Simulation summary

| compound | system | theory | remark | result |
|---|---|---|---|---|
| the aqueous cleavage of the Ti-O bond of Ti(OH)F2-OTi(OH)3 (a cluster model of TiO2) by HCl | 3 further explicit waters, etchant at 1 mol/L, its parts already together, a path on which the metal first binds the new group | ωB97M-V/C-PCM//B3LYP-D4 | this method missed its lab check; includes the metal's uptake of water; the metal may hold too few waters; forms with a further bridge, which can be much lower, were left out | complexation free energy at 25 °C (reactant complex minus separated reactants) -50.4 kJ/mol; Gibbs free energy of the intermediate (bond intact, new non-water ligand on the metal) relative to the separated reactants at 25 °C -37.9 kJ/mol; Gibbs free energy of TS2 (Ti–O bond cleavage) relative to the separated reactants at 25 °C -18.7 kJ/mol; Gibbs free energy of the product complex relative to the separated reactants at 25 °C -37.6 kJ/mol |
| the aqueous oxidation of the Si-Si bond of SiH3-SiH3 (a cluster model of silicon) by H2O2 | 2 further explicit waters, etchant at 1 mol/L, multistep oxidation | r2SCAN-D4/SMD//B3LYP-D4 | this method missed its lab check | complexation free energy at 25 °C (reactant complex minus separated reactants) 28.6 kJ/mol; Gibbs free energy change at 25 °C from the separated reactants to transition state 1 (Si-O bond-forming step) 115.3 kJ/mol; Gibbs free energy of the intermediate (bond intact) relative to the separated reactants at 25 °C 104.6 kJ/mol; relative Gibbs energy of TS2 at 25 °C (forming Si–O, breaking Si–Si and O–O, separated reactants = 0) 92.3 kJ/mol; Gibbs free energy of the product complex relative to the separated reactants at 25 °C -464.7 kJ/mol |
| Ga–N bond cleavage in GaF2(H2O)-NHGa(OH)2(H2O) (a cluster model of GaN) by HCl in aqueous solution | route starting with metal binding of the new group, in 1 M pre-associated etchant with 3 extra explicit solvent waters | r2SCAN-D4/SMD//B3LYP-D4 | this method missed its lab check; includes the metal's uptake of water; the metal may hold too few waters; forms with a further bridge, which can be much lower, were left out | complexation free energy at 25 °C (reactant complex minus separated reactants) -44.2 kJ/mol; Gibbs free energy change at 25 °C from the separated reactants to transition state 1 (Ga-Cl bond-forming step) -18.6 kJ/mol; Gibbs free energy of the intermediate (bond intact, new non-water ligand on the metal) relative to the separated reactants at 25 °C -46.5 kJ/mol; Gibbs free energy ΔG at 25 °C of the second transition state, in which the Ga–N bond breaks and H is transferred, referenced to infinitely separated reactants 11.3 kJ/mol; Gibbs free energy of the product complex relative to the separated reactants at 25 °C -65.6 kJ/mol |
| the aqueous cleavage of the Si-Si bond of SiH2F-SiH3 (a cluster model of silicon) by water (helped by H3PO4) | 3 further explicit waters, etchant at 1 mol/L, associative path | ωB97M-V/SMD//B3LYP-D4 | this method missed its lab check | complexation free energy at 25 °C (reactant complex minus separated reactants) 24.9 kJ/mol; relative Gibbs energy of TS1 (Si-O bond forming and H transfer, 25 °C, separated reactants taken as zero) 92.8 kJ/mol; Gibbs free energy of the first intermediate (adduct) relative to the separated reactants at 25 °C 67.9 kJ/mol; G(INT2) − G(separated reactants) at 25 °C (bond broken, new group on the center) 94.1 kJ/mol; Gibbs free energy of the product complex relative to the separated reactants at 25 °C -87.9 kJ/mol |
| attack of HF(aq) that breaks the Si–N bond of Si(OH)3-NHSiH3 (a cluster representing silicon nitride) | no further explicit waters, etchant at 1 mol/L, associative path | ωB97M-V/SMD//B3LYP-D4 | this method missed its lab check | complexation free energy at 25 °C (reactant complex minus separated reactants) 5.8 kJ/mol; relative Gibbs energy of TS1 (Si-F bond forming and H transfer, 25 °C, separated reactants taken as zero) 50.2 kJ/mol; free energy ΔG of the reaction intermediate referenced to infinitely separated reactants (adduct, 25 °C) -41.3 kJ/mol; Gibbs free energy of TS2 (Si–N bond cleavage) relative to the separated reactants at 25 °C -30.8 kJ/mol; Gibbs free energy of the product complex relative to the separated reactants at 25 °C -57.2 kJ/mol |
| aqueous oxidation of the Si-H bond of Si-H on the dimer of a nine-atom cage cut from Si(100) and capped with H (a cluster model of silicon) by H2O2 with NH3 | 3 additional explicit water molecules, 1 M preassociated etchant, stepwise oxidation | PBE0-D3(BJ)/SMD//B3LYP-D4 | this method missed its lab check | complexation free energy at 25 °C (reactant complex minus separated reactants) 29.0 kJ/mol; Gibbs free energy change at 25 °C from the separated reactants to transition state 1 (Si-O bond-forming step) 68.0 kJ/mol; free energy ΔG of the reaction intermediate referenced to infinitely separated reactants (adduct, 25 °C) 56.8 kJ/mol; free energy of the second transition state (formation of the H-O bond with cleavage of the Si-H and O-O bonds) with respect to the isolated reactants at 25 °C 97.5 kJ/mol; Gibbs free energy of the product complex relative to the separated reactants at 25 °C -381.8 kJ/mol |
| OH⁻-mediated Si–Ge bond scission in the SiGe model cluster Si(OH)3-Ge(GeH3)3 in water | 3 added explicit waters, c(etchant) = 1 mol/L, along the associative path | ωB97M-V/C-PCM//B3LYP-D4 | this method missed its lab check | complexation free energy at 25 °C (reactant complex minus separated reactants) -22.1 kJ/mol; Gibbs free energy change at 25 °C from the separated reactants to transition state 1 (Si-O bond-forming step) 27.3 kJ/mol; Gibbs free energy of the first intermediate (adduct) relative to the separated reactants at 25 °C -16.3 kJ/mol; G(INT2) − G(separated reactants) at 25 °C (bond broken, new group on the center) -78.5 kJ/mol; ΔG‡ for H transfer via TS3 measured from the separated reactants at 25 °C -40.7 kJ/mol; Gibbs free energy of the product complex relative to the separated reactants at 25 °C -87.0 kJ/mol |
| aqueous cleavage of the Si-Si bond of SiH2-Si on an edge of a ten-atom cage cut from silicon and capped with H, as on a (100) face (a cluster model of silicon) by acid hydrolysis with H3O⁺ | 3 more waters included explicitly, 1 mol dm⁻³ etchant, proceeds directly with no adduct | r2SCAN-D4/SMD//B3LYP-D4 | this method missed its lab check; probably too high, as the hydronium must stay beside the bond | complexation free energy at 25 °C (reactant complex minus separated reactants) 35.3 kJ/mol; Gibbs free energy of the transition state (Si–O formation, Si–Si cleavage and 2 H transfers) relative to the separated reactants at 25 °C 166.2 kJ/mol; Gibbs free energy of the product complex relative to the separated reactants at 25 °C 11.0 kJ/mol |
| Ge-Ge bond oxidation of GeH(GeH3)2-GeH3 (germanium cluster model) by peracetic acid with HF in aqueous solution | 3 extra waters included explicitly, relative to the preassociated etchant at 1 M, single-step oxidation path | ωB97M-V/C-PCM//B3LYP-D4 | this method missed its lab check | complexation free energy at 25 °C (reactant complex minus separated reactants) 37.2 kJ/mol; Gibbs free energy of the product complex relative to the separated reactants at 25 °C -317.1 kJ/mol |
| aqueous oxidation of the Si-Si bond of SiH(OH)-SiH2 in the ring SiH(OH)(SiH2)5 (a cluster model of amorphous silicon) by peracetic acid | stepwise oxidation mechanism, 3 additional explicit waters, etchant concentration 1 mol/L | r2SCAN-D4/SMD//B3LYP-D4 | this method missed its lab check | complexation free energy at 25 °C (reactant complex minus separated reactants) 16.2 kJ/mol; free energy ΔG of the reaction intermediate referenced to infinitely separated reactants (adduct, 25 °C) 55.2 kJ/mol; relative Gibbs energy of TS2 at 25 °C (forming Si–O, breaking Si–Si and O–O, separated reactants = 0) 45.0 kJ/mol; Gibbs free energy of the product complex relative to the separated reactants at 25 °C -488.3 kJ/mol |
| aqueous-phase Si-H oxidation of SiH3-H by H2O2 with HCl | 3 extra waters included explicitly, relative to the preassociated etchant at 1 M, single-step oxidation path | DLPNO-CCSD(T)/CBS//B3LYP-D4 plus ωB97M-V/SMD solvation | this method missed its lab check | complexation free energy at 25 °C (reactant complex minus separated reactants) 28.4 kJ/mol; Gibbs energy of the transition state relative to the separated reactants (Si-O forms, H-O forms, Si-H breaks, O-O breaks and H transfer, 25 °C) 145.8 kJ/mol; Gibbs free energy of the product complex relative to the separated reactants at 25 °C -422.7 kJ/mol |
| Si–O bond cleavage in water of the SiON model cluster Si(NH2)(OH)2–OSiH3 by F⁻ accompanied by NH4⁺ | associative mechanism, 3 additional explicit waters, preformed etchant complex at 1 mol/L | r2SCAN-D4/SMD//B3LYP-D4 | this method missed its lab check | complexation free energy at 25 °C (reactant complex minus separated reactants) 6.6 kJ/mol; Gibbs free energy change at 25 °C from the separated reactants to transition state 1 (Si-F bond-forming step) 29.4 kJ/mol; free energy ΔG of the reaction intermediate referenced to infinitely separated reactants (adduct, 25 °C) 19.0 kJ/mol; Gibbs free energy of TS2 (Si–O bond cleavage) relative to the separated reactants at 25 °C 49.4 kJ/mol; Gibbs free energy of the product complex relative to the separated reactants at 25 °C -12.0 kJ/mol |
| Ge-H oxidation in Ge(GeH3)(SiH3)2-H (SiGe model cluster) by CH3COOOH(aq) | +3 explicit H2O, 1 M etchant, 1-step oxidation | PBE0-D3(BJ)/SMD//B3LYP-D4 | this method missed its lab check | complexation free energy at 25 °C (reactant complex minus separated reactants) 19.3 kJ/mol; Gibbs energy of activation Δ‡G at 25 °C referenced to the separated reactants (Ge–O and H–O bond making, Ge–H and O–O bond breaking) 90.7 kJ/mol; Gibbs free energy of the product complex relative to the separated reactants at 25 °C -331.4 kJ/mol |
| the aqueous cleavage of the Si-N bond of Si(OSiH3)3-NHSiH3 (a cluster model of silicon oxynitride) by OH⁻ with N(CH3)4⁺ | 3 further explicit waters, etchant at 1 mol/L, its parts already together, associative path | ωB97M-V/SMD//B3LYP-D4 | this method missed its lab check | complexation free energy at 25 °C (reactant complex minus separated reactants) 28.7 kJ/mol; Gibbs free energy change at 25 °C from the separated reactants to transition state 1 (Si-O bond-forming step) 34.6 kJ/mol; free energy ΔG of the reaction intermediate referenced to infinitely separated reactants (adduct, 25 °C) -12.2 kJ/mol; G(TS2) − ΣG(isolated reactants) for Si–N bond breaking with 2 H transfers at 25 °C 39.4 kJ/mol; Gibbs free energy of the product complex relative to the separated reactants at 25 °C -45.9 kJ/mol |
| OH⁻-mediated Ge–O bond scission in the GeO2 model cluster Ge(OGeH3)(OH)2-OGeH3 in water | 3 added explicit waters, c(etchant) = 1 mol/L, along the associative path | ωB97M-V/C-PCM//B3LYP-D4 | this method missed its lab check | complexation free energy at 25 °C (reactant complex minus separated reactants) -10.2 kJ/mol; relative Gibbs energy of TS1 (Ge-O bond forming and H transfer, 25 °C, separated reactants taken as zero) 13.8 kJ/mol; free energy ΔG of the reaction intermediate referenced to infinitely separated reactants (adduct, 25 °C) -21.2 kJ/mol; Gibbs free energy of TS2 (Ge–O bond cleavage) relative to the separated reactants at 25 °C 16.5 kJ/mol; Gibbs free energy of the product complex relative to the separated reactants at 25 °C -0.6 kJ/mol |
| cleavage of the Si–O bond in Si(CH3)(OH)2-OSiH3, a molecular model of low-k organosilicate glass, by the F⁻ ion in water | 6 added explicit waters, c(etchant) = 1 mol/L, along the associative path | ωB97M-V/SMD//B3LYP-D4 | this method missed its lab check | complexation free energy at 25 °C (reactant complex minus separated reactants) 1.1 kJ/mol; Gibbs free energy change at 25 °C from the separated reactants to transition state 1 (Si-F bond-forming step) 35.4 kJ/mol; free energy ΔG of the reaction intermediate referenced to infinitely separated reactants (adduct, 25 °C) 33.2 kJ/mol; Gibbs free energy of TS2 (Si–O bond cleavage) relative to the separated reactants at 25 °C 57.3 kJ/mol; Gibbs free energy of the product complex relative to the separated reactants at 25 °C 23.1 kJ/mol |
| Hf-O bond scission in Hf(OSiH3)2(OH)-OSiH3 (Hf silicate cluster model) by H2O2 in water without O-O bond cleavage | 3 added explicit waters, c(etchant) = 1 mol/L, via initial addition of the new group to the metal | r2SCAN-D4/SMD//B3LYP-D4 | this method missed its lab check; includes the metal's uptake of water; the metal may hold too few waters; forms with a further bridge, which can be much lower, were left out | complexation free energy at 25 °C (reactant complex minus separated reactants) -45.7 kJ/mol; relative Gibbs energy of TS1 (Hf-O bond forming and H transfer, 25 °C, separated reactants taken as zero) -5.0 kJ/mol; Gibbs free energy at 25 °C of intermediate Int1 (after the metal binds a new ligand other than water, before bond cleavage) referenced to the infinitely separated reactants -51.7 kJ/mol; Gibbs energy ΔG at 25 °C of transition state 2 (2 hydrogen transfers) referenced to infinitely separated reactants -31.9 kJ/mol; Gibbs free energy of the second intermediate (bond intact, new non-water ligand on the metal) relative to the separated reactants at 25 °C -27.1 kJ/mol; Gibbs free energy of TS3 (Hf-O bond cleavage) relative to the separated reactants at 25 °C -1.3 kJ/mol |
| aqueous H2O2/NH3 oxidation of the corner SiF-Si bond on an H-terminated Si10 cage representing Si(111) | 3 additional explicit water molecules, 1 M preassociated etchant, stepwise oxidation | LC-ωPBE-D3(BJ)/SMD//B3LYP-D4 | this method missed its lab check | complexation free energy at 25 °C (reactant complex minus separated reactants) 28.1 kJ/mol; relative Gibbs energy of TS1 (Si-O bond forming and H transfer, 25 °C, separated reactants taken as zero) 39.5 kJ/mol; free energy ΔG of the reaction intermediate referenced to infinitely separated reactants (adduct, 25 °C) 36.0 kJ/mol; relative Gibbs energy of TS2 at 25 °C (forming Si-O, breaking Si-Si and O-O, transferring H, separated reactants = 0) 55.4 kJ/mol; Gibbs free energy of the product complex relative to the separated reactants at 25 °C -480.2 kJ/mol |
| the aqueous oxidation of the Si-Si bond of SiF3-SiH3 (a cluster model of silicon) by ClO⁻ | 3 further explicit waters, etchant at 1 mol/L, multistep oxidation | LC-ωPBE-D3(BJ)/SMD//B3LYP-D4 | this method missed its lab check | complexation free energy at 25 °C (reactant complex minus separated reactants) 42.1 kJ/mol; free energy ΔG of the reaction intermediate referenced to infinitely separated reactants (adduct, 25 °C) -24.4 kJ/mol; Gibbs energy of the second transition state relative to the separated reactants (2 Si-O bonds form, Si-Si breaks, O-Cl breaks and 2 H transfers, 25 °C) 40.1 kJ/mol; Gibbs free energy of the product complex relative to the separated reactants at 25 °C -494.2 kJ/mol |
| aqueous Si(SiH3)3–Cl + H3O⁺ acid hydrolysis reaction (Si–Cl cleavage, cluster model of Si following a halogen etch) | 2 added explicit waters, c(etchant) = 1 mol/L, along the associative path | r2SCAN-D4/SMD//B3LYP-D4 | this method missed its lab check; probably too high, as the hydronium must stay beside the bond | complexation free energy at 25 °C (reactant complex minus separated reactants) 35.0 kJ/mol; free energy ΔG of the reaction intermediate referenced to infinitely separated reactants (adduct, 25 °C) 77.0 kJ/mol; Gibbs free energy of the product complex relative to the separated reactants at 25 °C 68.2 kJ/mol |
| the aqueous cleavage of the Si-N bond of Si(NH2)(OH)2-N(SiH3)2 (a cluster model of silicon nitride) by two HF | 3 further explicit waters, etchant at 1 mol/L, its parts already together, associative path | ωB97M-V/SMD//B3LYP-D4 | this method missed its lab check | complexation free energy at 25 °C (reactant complex minus separated reactants) -8.1 kJ/mol; Gibbs free energy change at 25 °C from the separated reactants to transition state 1 (Si-F bond-forming step) 9.8 kJ/mol; Gibbs free energy of the first intermediate (adduct) relative to the separated reactants at 25 °C -26.4 kJ/mol; free energy of the second transition state (Si–F bond formation and hydrogen transfer) with respect to the isolated reactants at 25 °C 4.5 kJ/mol; ΔG(separated reactants → adduct Int2) at 25 °C -12.8 kJ/mol; relative free energy of TS3 (2 H transfers, 25 °C, isolated reactants = 0) -9.2 kJ/mol |
| the aqueous cleavage of the Ge-O bond of GeH(SiH3)2-OH (a cluster model of SiGe) by HF with H3O⁺ | 3 further explicit waters, etchant at 1 mol/L, its parts already together, associative path | LC-ωPBE-D3(BJ)/SMD//B3LYP-D4 | this method missed its lab check; a structure keeps a stray imaginary mode | complexation free energy at 25 °C (reactant complex minus separated reactants) 5.6 kJ/mol |
| In(NH2)2(NH3)-NHIn(NH2)2(NH3) + H2O2(aq) In-N bond-cleavage step without O-O scission, on a cluster model of InN | 3 added explicit waters, c(etchant) = 1 mol/L, via initial addition of the new group to the metal | PBE0-D3(BJ)/SMD//B3LYP-D4 | this method missed its lab check; includes the metal's uptake of water; the metal may hold too few waters; forms with a further bridge, which can be much lower, were left out | complexation free energy at 25 °C (reactant complex minus separated reactants) -187.5 kJ/mol; Gibbs free energy change at 25 °C from the separated reactants to transition state 1 (In-O bond-forming step) -168.7 kJ/mol; Gibbs free energy of the intermediate (bond intact, new non-water ligand on the metal) relative to the separated reactants at 25 °C -196.4 kJ/mol; Gibbs free energy of TS2 (In–N bond cleavage) relative to the separated reactants at 25 °C -152.2 kJ/mol; Gibbs free energy of the product complex relative to the separated reactants at 25 °C -180.7 kJ/mol |
| the aqueous oxidation of the Si-Si bond of SiHF2-SiH3 (a cluster model of silicon) by H2O2 with HF | 3 further explicit waters, etchant at 1 mol/L, its parts already together, multistep oxidation | r2SCAN-D4/SMD//B3LYP-D4 | this method missed its lab check | complexation free energy at 25 °C (reactant complex minus separated reactants) 21.6 kJ/mol; free energy ΔG of the reaction intermediate referenced to infinitely separated reactants (adduct, 25 °C) 25.2 kJ/mol; Gibbs free energy of TS2 relative to the free reactants at 25 °C (2 Si–O bonds form, Si–Si breaks and O–O breaks) 14.2 kJ/mol; Gibbs free energy of the product complex relative to the separated reactants at 25 °C -547.9 kJ/mol |
| the aqueous cleavage of the B-O bond of B(OH)2-OSi(OH)3 (a cluster model of borosilicate glass) by OH⁻ | no further explicit waters, etchant at 1 mol/L, associative path | ωB97M-V/C-PCM//B3LYP-D4 | this method missed its lab check; with so few waters the separated reactants lie too high, so the etchant seems too reactive | complexation free energy at 25 °C (reactant complex minus separated reactants) -94.1 kJ/mol; relative Gibbs energy of TS1 (B-O bond forming and H transfer, 25 °C, separated reactants taken as zero) -46.0 kJ/mol; free energy ΔG of the reaction intermediate referenced to infinitely separated reactants (adduct, 25 °C) -96.1 kJ/mol; Gibbs free energy of TS2 (B–O bond cleavage) relative to the separated reactants at 25 °C -35.1 kJ/mol; Gibbs free energy of the product complex relative to the separated reactants at 25 °C -89.6 kJ/mol |
| aqueous cleavage of the Si-N bond of Si(OPO(OH)2)(OH)2-NHSiH3 (a cluster model of nitride in phosphoric acid) by HF with H3O⁺ | associative mechanism, 3 additional explicit waters, preformed etchant complex at 1 mol/L | LC-ωPBE-D3(BJ)/SMD//B3LYP-D4 | this method missed its lab check | complexation free energy at 25 °C (reactant complex minus separated reactants) -3.7 kJ/mol |
| aqueous cleavage of the Si-O bond of Si(OH)-O at a corner of the cube Si8O12, whose other corners bear H (a cluster model of SiO2) by HF2⁻ | 3 added explicit waters, c(etchant) = 1 mol/L, along the associative path | ωB97M-V/SMD//B3LYP-D4 | this method missed its lab check | complexation free energy at 25 °C (reactant complex minus separated reactants) 16.9 kJ/mol; Gibbs free energy change at 25 °C from the separated reactants to transition state 1 (Si-F bond-forming step) 51.9 kJ/mol; free energy ΔG of the reaction intermediate referenced to infinitely separated reactants (adduct, 25 °C) 35.0 kJ/mol; Gibbs free energy of the product complex relative to the separated reactants at 25 °C 8.6 kJ/mol |
| the aqueous cleavage of the Ta-O bond of TaO(OH)2-OTaO(OH)2 (a cluster model of Ta2O5) by OH⁻ | 1 further explicit water, etchant at 1 mol/L, hydrolysis | PBE0-D3(BJ)/SMD//B3LYP-D4 | this method missed its lab check; includes the metal's uptake of water; the metal may hold too few waters; with so few waters the separated reactants lie too high, so the etchant seems too reactive; forms with a further bridge, which can be much lower, were left out | complexation free energy at 25 °C (reactant complex minus separated reactants) -103.2 kJ/mol; relative Gibbs free energy of the Ta–O cleavage TS at 25 °C (separated reactants = 0) -63.9 kJ/mol; Gibbs free energy of the product complex relative to the separated reactants at 25 °C -67.9 kJ/mol |
| Sn-N scission by HF at an oxidized Sn nitride surface (aqueous, cluster model SnF3-NHSn(OH)3) | 3 added explicit waters, c(etchant) = 1 mol/L, via initial addition of the new group to the metal | ωB97M-V/SMD//B3LYP-D4 | this method missed its lab check; includes the metal's uptake of water; the metal may hold too few waters; forms with a further bridge, which can be much lower, were left out | complexation free energy at 25 °C (reactant complex minus separated reactants) -154.0 kJ/mol; ΔG‡(TS1) relative to separated reactants (Sn–F formation + 2 H transfers, 25 °C) -88.3 kJ/mol; Gibbs free energy of the intermediate (bond intact, new non-water ligand on the metal) relative to the separated reactants at 25 °C -194.4 kJ/mol; Gibbs free energy of the product complex relative to the separated reactants at 25 °C -200.8 kJ/mol |
| Ge-Ge bond breaking by HF in aqueous germanium etching (cluster model Ge(GeH3)(OH)2-GeH3) | 4 added explicit waters, c(etchant) = 1 mol/L, along the associative path | PBE0-D3(BJ)/SMD//B3LYP-D4 | this method missed its lab check | complexation free energy at 25 °C (reactant complex minus separated reactants) 15.0 kJ/mol; Gibbs free energy of the first intermediate (adduct) relative to the separated reactants at 25 °C 51.5 kJ/mol; ΔG_TS2 (Ge-Ge breaking, T = 25 °C, relative to the free reactants) 129.4 kJ/mol; G(INT2) − G(separated reactants) at 25 °C (bond broken, new group on the center) 123.0 kJ/mol; Gibbs free energy of the product complex relative to the separated reactants at 25 °C 12.5 kJ/mol |
| Si-Si bond breaking in Si(OH)2-Si by H2O with NH3 assistance, edge site, ten-atom Si cage with H termination, (100)-face cluster model, aqueous | 3 added explicit waters, c(etchant) = 1 mol/L, along the associative path | ωB97M-V/C-PCM//B3LYP-D4 | this method missed its lab check | complexation free energy at 25 °C (reactant complex minus separated reactants) 15.8 kJ/mol; relative Gibbs energy of TS1 (Si-O bond forming and H transfer, 25 °C, separated reactants taken as zero) 53.6 kJ/mol; Gibbs free energy of the first intermediate (adduct) relative to the separated reactants at 25 °C 33.6 kJ/mol; ΔG_TS2 (Si-Si breaking, T = 25 °C, relative to the free reactants) 42.1 kJ/mol; G(INT2) − G(separated reactants) at 25 °C (bond broken, new group on the center) 7.9 kJ/mol; ΔG‡ for H transfer via TS3 measured from the separated reactants at 25 °C 24.5 kJ/mol |
| aqueous cleavage of the Si-B bond of SiF3-BH3⁻ (a cluster model of boron-doped silicon) by water | associative mechanism, in pure water, 3 extra water molecules treated explicitly | LC-ωPBE-D3(BJ)/SMD//B3LYP-D4 | this method missed its lab check | complexation free energy at 25 °C (reactant complex minus separated reactants) 28.9 kJ/mol; ΔG‡(TS1) relative to separated reactants (Si–O formation + 2 H transfers, 25 °C) 118.2 kJ/mol; Gibbs free energy of the first intermediate (adduct) relative to the separated reactants at 25 °C 98.2 kJ/mol; TS2 free energy referenced to the free reactants (H-transfer step, T = 25 °C) 136.2 kJ/mol; ΔG(separated reactants → adduct Int2) at 25 °C 2.8 kJ/mol; Gibbs free energy of TS3 (Si-B bond cleavage) relative to the separated reactants at 25 °C 27.8 kJ/mol |